DFT results

Compound; Case; Theory; Remark; Initial-state oxygen 1s core-electron binding energy minus its mean value in the film without defects [eV]; Defect-induced initial-state shift in the O 1s binding energy of the same atom [eV]
reduced-density amorphous InGaZnO₄ (ρ = 4.75 g cm⁻³); "O atom (bonded to 1 In and 3 Zn; 3.88 Å from the defect) at an O vacancy (charge +2; the missing O was bonded to 2 In and 2 Zn; nearest metals Zn at 1.9 Å, Zn at 2.3 Å, In at 2.3 Å, In at 3.0 Å and Zn at 3.3 Å)"; r2SCAN meta-GGA; "not checked against measurements; a learned potential made the glass; the structure isn't a minimum in HSE06; includes a lasting rearrangement of the glass; without the cell's charged background, about 0.2 eV higher per unit of positive charge; with the core hole its sign may differ"; 0.37; -0.03